DFT results

| Crystal | Symmetry | System | Functional | Enthalpy difference with respect to the R32 structure [meV atom⁻¹] |
|---|---|---|---|---|
| Ti5Si | Cmmm | at 5 GPa | RPA@r2SCAN | 16.26 |